Computed values

We ran r2SCAN+rVV10 with HSE06 band edges on the γ-AgI(110)/chalcopyrite ZnSnSb₂(110) interface (remark: not checked against measurements) and found that its valence offset (film less substrate) is -1.18 eV and its conduction offset (film less substrate) is 0.73 eV.